crystal & space group & theory & formation enthalpy [eV atom⁻¹] \\
\hline
CdAlBiSe (cadmium aluminum bismuth selenide) & R3m & GGA-PBEsol & -0.26 \\
Hf-W compound Hf$_4$W & I4/m & GAM & 0.16 \\
NaAg3TiS4 & P-43m & rev-vdW-DF2 & -0.77 \\
Cs$_2$SiCl$_6$ & Fm$\bar{3}$m & GGA-PBEsol & -1.65 \\
LiSc$_2$NbO$_6$ (lithium scandium niobium oxide) & R3 & GGA-PBEsol & -3.10 \\
HfZr$_2$Pt$_3$Ni$_3$Zn$_3$ & Imm2 & r²SCAN & -0.66 \\
OsRuAs4 & P2/m & PET-MAD-S 1.6 (machine-learned potential) & -0.36 \\
TaWMoC$_3$ (tantalum tungsten molybdenum carbide) & R3 & HSE & -0.21 \\
Ti$_4$Ta$_4$Se$_3$S & I4mm & r2SCAN+D3(BJ)-ATM & -0.92 \\
Hf$_3$RuN$_4$ (hafnium ruthenium nitride) & Cmmm & GGA-PBEsol & -1.25 \\
InCl$_2$Br & C2/m & rVV10 & -1.22 \\
W-Cu compound WCu$_5$ & C2/m & GGA-PBEsol & 0.35 \\